Computed values

Cu₃KSe₃ (Pm3̄n)
functional: r2SCAN+rVV10
formation energy: -0.49 eV per atom

CdIn₂Na (R3̄m)
functional: r2SCAN+rVV10
formation energy: -0.10 eV per atom

CaPt2O4 (P42/mmc)
functional: r2SCAN
formation energy: -1.33 eV per atom

O₁₂Tl₆W (R3̄)
functional: r2SCAN
formation energy: -1.11 eV per atom

AlCu₂RuSi (P4/nmm)
functional: PBEsol
formation energy: -0.41 eV per atom

Al₂CaO₄ (Fd3̄m)
functional: HSE06
formation energy: -3.02 eV per atom
experiment: Al2CaO4 (P21/c): formation enthalpy -2327 kJ/mol (298 K)

O₆SbSnY (P312)
functional: HSE06
formation energy: -2.19 eV per atom

Ca₂H₂O₃ (R3̄m)
functional: r2SCAN+rVV10
formation energy: -2.39 eV per atom

demartinite (F₆K₂Si)
functional: r2SCAN
formation energy: -3.42 eV per atom
experiment: F6K2Si (Fm-3m): formation enthalpy -3.4041 eV/atom (298 K)

chalcopyrite CdGeP₂
functional: r2SCAN+rVV10
formation energy: -0.16 eV per atom
experiment: formation enthalpy -97.2 kJ/mol

MgGa2Te4 (I-4)
functional: r2SCAN
formation energy: -0.60 eV per atom

HgPSe2S (P-1)
functional: r2SCAN+rVV10
formation energy: -0.23 eV per atom